Calculated properties

Calculations on the SiHI2 adsorbate on the Si termination of TaSi2(10-12) with an existing CH3 adlayer (7.9 CH3 nm⁻²) (A = 1.53 nm²) with optB88-vdW//rev-vdW-DF2 (remark: the same calculation in rev-vdW-DF2 missed its lab check on clean surfaces; the surface itself rearranges; the layer has a lower arrangement that the search missed) yield a formation energy (against HI(g), SiH4(g) and H2(g)) of -2.12 eV. With optB88-vdW//rev-vdW-DF2, we obtain for CH3CHCHC(ads) on hex. MoSi2(10-11) (Si-term.) (remark: the same calculation in rev-vdW-DF2 missed its lab check) a formation energy (against CH4(g) and H2(g)) of 3.66 eV. With optB88-vdW//rev-vdW-DF2, we obtain for CH2C(CH)O adsorbed on Al/Cu-terminated η2-CuAl(001) (axes b < c < a) (remark: the same calculation in rev-vdW-DF2 missed its lab check) a formation energy (against CH4(g), H2O(g) and H2(g)) of 1.99 eV. Calculations on SiBrI2 on the Si-terminated ZrSi2(021) surface (axes c < a < b) with rev-vdW-DF2 (remark: this method missed its lab check; some starts fell apart, so it may be short-lived) yield a formation energy (against HBr(g), SiH4(g), HI(g) and H2(g)) of -3.57 eV. With optB88-vdW//rev-vdW-DF2, we obtain for Al(CH3CH(CH2)CH3)(EtCp) adsorbed on Al-terminated Ni2Al3(10-11) (remark: the same calculation in rev-vdW-DF2 missed its lab check; an adsorbate's ring lies on the surface, and has nearly left its metal) a formation energy (against Al(s), CH4(g) and H2(g)) of 7.61 eV. Calculations on CH3C(C)O adsorbed on Pt(111) with optB88-vdW//rev-vdW-DF2 (remark: the same calculation in rev-vdW-DF2 missed its lab check) yield a formation energy (against CH4(g), H2O(g) and H2(g)) of 2.99 eV. With optB88-vdW//rev-vdW-DF2, we obtain for COOH on Rh(111) with 1.9 preadsorbed MeCp ligands per nm² (A = 1.57 nm²) (remark: the same calculation in rev-vdW-DF2 missed its lab check on clean surfaces) a formation energy (against H2O(g), CH4(g) and H2(g)) of 0.94 eV. Calculations on a Si vacancy near the SiO2/Si(001) interface (model 3) (at a depth of 3.4 Å in the Si from interface 1, site bound to 4 Si, Fermi energy at the Si valence band edge, Si as reference state) with r²SCAN (remark: one site in one model; a nearby site is lower; a lower state of another sort isn't counted; includes a wider rearrangement of the stack; not checked against measurements) yield a formation energy (charge 0) of 3.49 eV. Calculations on Zr(cyclo[C(CH2)CHCHCHCH])(CH3O)(MeCp)(CH3) adsorbed on Al-terminated D023-ZrAl3(110) with RPBE//rev-vdW-DF2 (remark: the same calculation in rev-vdW-DF2 missed its lab check) yield a formation energy (against Zr(s), CH4(g), H2O(g) and H2(g)) of 14.14 eV. Calculations on SiH3 adsorbed on Si-terminated IrSi(011) (axes b < a < c) precovered with 8.9 CH3 per nm² (1.57 nm² cell) with RPBE//rev-vdW-DF2 (remark: the same calculation in rev-vdW-DF2 missed its lab check on clean surfaces; the layer has a lower arrangement that the search missed) yield a formation energy (against SiH4(g) and H2(g)) of 0.24 eV. Calculations on CH3CHOH on Ir(111) with 7.8 preadsorbed Cl atoms per nm² (A = 1.03 nm²) with RPBE//rev-vdW-DF2 (remark: the same calculation in rev-vdW-DF2 missed its lab check on clean surfaces; the search may have missed a lower arrangement of the layer) yield a formation energy (against CH4(g), H2O(g) and H2(g)) of 3.63 eV and a change in adsorption energy from the clean surface (positive if weaker) of 1.29 eV. Calculations on SiOC(CH3)(CHC(CH3)(O)) adsorbed on Sc/Si-terminated ScSi(010) (axes c < a < b) with r²SCAN+rVV10//rev-vdW-DF2 (remark: the same calculation in rev-vdW-DF2 missed its lab check) yield a formation energy (against CH4(g), H2O(g), SiH4(g) and H2(g)) of 3.10 eV. With HSE06, we obtain for an O vacancy near the o-HfO2(100)/a-SiO2 interface (4.6 Å into the amorphous SiO2 from interface 2, at a site bonded to 2 Si, Fermi level at the VBM of orthorhombic HfO2, against O2 molecules) (remark: one site in one model; not checked against measurements) a formation energy (charge +1) of 4.48 eV and a formation energy (charge 0) of 5.23 eV. With HISS, we obtain for interstitial hydrogen near the interface between amorphous La2O3 and the underlying amorphous SiO2 (depth 3.0 Å in a-La2O3 from interface 2, q = +1: 1 La and 1 O neighbours, q = -1: 3 La neighbours, E_F = E_VBM(a-La2O3), referenced to gas-phase H2) (remark: one site in one model; its depth differs with its charge; not checked against measurements) a formation energy (charge +1) of -3.97 eV and a formation energy (charge -1) of 3.42 eV. Calculations on interstitial hydrogen close to the interface of a-HfO2 on 1L WS2 (0.4 Å into the monolayer WS2 from interface 2, bonded to 1 O at charge +1, bonded to 1 Hf at charge -1, Fermi level at the VBM of monolayer WS2, against H2 molecules) with r²SCAN+rVV10 (remark: one site in one model; not checked against measurements) yield a formation energy (charge +1) of -1.90 eV, a formation energy (charge 0) of 2.42 eV and a formation energy (charge -1) of 2.69 eV. With HISS, we obtain for Si substituting for Ga near the Si3N4/Al0.25Ga0.75N interfaces on both polar faces (1.5 Å into the Al0.25Ga0.75N from interface 2, the N face, (000-1), of Al0.25Ga0.75N against Si3N4, at a site bonded to 4 N, Fermi level at the VBM of Al0.25Ga0.75N, against Si and α-Ga) (remark: one site in one model; a hybrid's energy for a metal is a doubtful reference; not checked against measurements) a formation energy (charge +1) of -4.09 eV and a formation energy (charge -1) of 5.17 eV. With r²SCAN+rVV10//rev-vdW-DF2, we obtain for SiH2Cl on Si-terminated NbSi2(10-12) with 6.5 Br atoms per nm² preadsorbed (A = 1.53 nm²) (remark: the same calculation in rev-vdW-DF2 missed its lab check on clean surfaces; the surface itself rearranges) a formation energy (against SiH4(g), HCl(g) and H2(g)) of -0.77 eV and a change in adsorption energy from the clean surface (positive if weaker) of 1.08 eV. With r²SCAN, we obtain for H interstitial defect in the vicinity of the monoclinic ZrO2(001)/a-SiO2 interface (6.8 Å from interface 2 on the amorphous SiO2 side, Fermi level at the monoclinic ZrO2 VBM, H2 molecules as reference, 1 O neighbours (q = +1), 1 Si neighbours (q = -1)) (remark: one site in one model; not checked against measurements) a formation energy (charge 0) of 2.28 eV and a formation energy (charge -1) of 5.23 eV. With r²SCAN+rVV10//rev-vdW-DF2, we obtain for atomic O on F-precovered Mo(321) (10.8 F/nm²) (A = 1.11 nm²) (remark: the same calculation in rev-vdW-DF2 missed its lab check on clean surfaces) a formation energy (against H2O(g) and H2(g)) of -1.31 eV and a change in adsorption energy from the clean surface (positive if weaker) of 0.64 eV. Calculations on atomic Si adsorbed on Al/Cu-terminated θ-CuAl2(101) with r²SCAN+rVV10//rev-vdW-DF2 (remark: the same calculation in rev-vdW-DF2 missed its lab check) yield a formation energy (against SiH4(g) and H2(g)) of -0.05 eV. Calculations on C2H5 on Ru(0001) with 5.9 preadsorbed Cl atoms per nm² (A = 1.02 nm²) with RPBE//rev-vdW-DF2 (remark: the same calculation in rev-vdW-DF2 missed its lab check on clean surfaces) yield a formation energy (against CH4(g) and H2(g)) of 2.06 eV and a change in adsorption energy from the clean surface (positive if weaker) of 0.43 eV. Calculations on V substituting for Si close to the interface of SiO2 with the polar 4H-SiC surfaces (1.3 Å into the 4H-SiC from interface 2, the C face, (000-1), of 4H-SiC against SiO2, at a site bonded to 4 C, Fermi level at the VBM of 4H-SiC, against bcc V and Si) with HSE06 (remark: one site in one model; a hybrid's energy for a metal is a doubtful reference; not checked against measurements) yield a formation energy (charge +1) of 0.84 eV, a formation energy (charge 0) of 1.78 eV and a formation energy (charge -1) of 3.95 eV. With rev-vdW-DF2, we obtain for CH3C(CH3)NCH* on Al-terminated NiAl(100) (remark: this method missed its lab check) a formation energy (against CH4(g), NH3(g) and H2(g)) of 2.65 eV. Calculations on SiH3SiH2SiH2 adsorbed on Ni-terminated δ-Ni2Si(100) (axes b < a < c) precovered with 22.9 Ni per nm² (A = 1.05 nm²) with RPBE//rev-vdW-DF2 (remark: the same calculation in rev-vdW-DF2 missed its lab check on clean surfaces) yield a formation energy (against SiH4(g) and H2(g)) of -1.77 eV.